DFT results

r2SCAN+rVV10 gives a shorted metal-ferroelectric-metal structure of Pca2_1 Hf₀.₅Zr₀.₅O₂(001) with Mo(110) as top and bottom electrodes (8 cation planes thick, ordered alloy, at +2% biaxial strain, bcc Mo strained to fit the film, abrupt single-domain model, polarization counted from cubic fluorite, at the interface that the polarization points toward) (remark: not checked against measurements; the film reconstructed here) an areal number density of film Hf to electrode Mo contacts of 13.3 per nm², a shortest contact distance between film Hf and electrode Mo atoms of 2.83 Å and an average Hf–Mo contact length (Hf in the film, Mo in the electrode) of 3.25 Å.